Simulation summary

DFT-r2SCAN predicts that a gold atom occupying a magnesium lattice site in CaMgAg5 in I-4m2 (on 1 of 4 sublattice sites) has an electronic density of states near the Fermi level (within about 0.4 eV) of 0.338 states/eV per atom. DFT-r2SCAN gives the (100) surface of BeZnSn2As4 in I-4 (5.7 Å film) a surface energy γ of 0.84 J/m2. PET-MAD-S 1.6 (machine-learned potential) predicts that a MgSnP(0001) slab in R-3m (9.1-Å-thick slab) has a surface energy γ of 0.36 J/m2. SevenNet-l3i5+D3(BJ) (machine-learned potential) gives CaZnSbH in R3m an atomic volume of 20.4 Å^3/atom. DFT-r2SCAN gives Au substituting for Pd in YPdGe2 in C2/m (1 in 8) (remark: doubtful: the cells may differ in a second way, such as a distortion that only some of them made, so their differences needn't come from the stated change) a lattice constant a of 17.22 angstrom, a lattice constant b of 8.712 angstrom, a lattice parameter c of 4.286 angstrom and a relative change in volume per atom of 0.815 %. DFT-PBEsol gives BaAu2SnSe2S2 in C2 an electron effective mass m* of 0.39 m_0. DFT-r2SCAN gives a TaRh2Al(1 1 0) slab in P4/mmm (10.2-Å-thick slab) a theoretical band gap of 0.00 eV. DFT-PBEsol gives the (110) surface of NiTeO4 in Imma (4.3 Å film) (remark: not the ground state) an E_vac − E_CBM of 5.40 eV. M05-2X predicts that a neutral missing sulfur atom (site 2 of 3) in Pb8S5Se3 in P-1 (32-atom supercell) has a theoretical largest gap near E_F of 1.886 eV and a theoretical E_gap (HOMO-LUMO) of 1.886 eV. optB88-vdW predicts that tetragonal yttrium disilicide has an electronic density of states near the Fermi level (within about 0.4 eV) of 0.440 states/eV per atom. DFT-PBEsol gives Y5Pd4In in P4/mmm a bulk modulus of 90 GPa. r2SCAN+D3(BJ) predicts that Na substituting for Hf in HfSe3 in P21/m (12.5% Na) has a theoretical E_gap (HOMO-LUMO) of 0.000 eV.